GaZn2LiS4 (I-42m) by r²SCAN => κ_L along the highest-κ direction at 300 K (r2SCAN, BTE) 16.37 W/m-K
ordered Mg0.4Cd0.2Zn0.4Se (C2), temperature: 300 by r²SCAN => κ_L along the highest-κ direction at 300 K (r2SCAN, BTE) 7.15 W/m-K, average LTC at 300 K excluding isotope scattering, from r2SCAN Boltzmann transport calculations 7.08 W/m-K, four-phonon scattering rate of heat-carrying phonons normalized to their total rate at 300 K (Boltzmann equation, r2SCAN functional) 13.3 %, thermal-conductivity-weighted median phonon mean free path at 300 K from r2SCAN BTE calculations 163.1 nm, a-axis lattice thermal conductivity at 300 K (r2SCAN, phonon BTE) 7.15 W/m-K, κ_L along b at 300 K (r2SCAN, phonon BTE) 6.68 W/m-K